DFT results

| Compound | Symmetry | Case | Functional | Remark | Result |
|---|---|---|---|---|---|
| Ba2Au4Ga3Sb | P-4m2 | point defect Sn_Sb, 1 in 4 | HSE06 | - | average DOS within approximately ±0.4 eV of the Fermi level 0.397 states/eV per atom |
| WCo4Rh4 | Cm | - | LDA | - | average DOS within approximately ±0.4 eV of the Fermi level 1.403 states/eV per atom; spin polarization near the Fermi level -26.53 %; largest atomic spin magnetic moment 1.304 μ_B |
| Mg2MnIr5B2 | P4/mbm | point defect Pd_Ir (4-fold site), 1 in 20 | HSE06 | not the ground state | average DOS within approximately ±0.4 eV of the Fermi level 0.238 states/eV per atom; spin polarization near the Fermi level 3.34 %; cell spin magnetic moment 15.91 μ_B; largest atomic spin magnetic moment 4.049 μ_B |
| MnPdNiAu | I-4m2 | point defect Ga_Ni, 1 in 8 | PBEsol | doubtful | average DOS within approximately ±0.4 eV of the Fermi level 0.762 states/eV per atom; largest atomic spin magnetic moment 3.741 μ_B; spin polarization near the Fermi level 1.84 % |
| BaMg2PtAg | Fmm2 | - | rev-vdW-DF2 | - | average DOS within approximately ±0.4 eV of the Fermi level 0.430 states/eV per atom |
| hexagonal MgB2 | - | point defect Zr_Mg, 1 in 24 | r²SCAN+SOC | - | average DOS within approximately ±0.4 eV of the Fermi level 0.202 states/eV per atom |
| Hf4CuP | P4/mcc | Pd substituting for Cu, 1 in 4 | HSE06 | - | average DOS within approximately ±0.4 eV of the Fermi level 0.624 states/eV per atom |
| Sc4RuIr3 | I4/mmm | - | r²SCAN+SOC | - | average DOS within approximately ±0.4 eV of the Fermi level 0.285 states/eV per atom |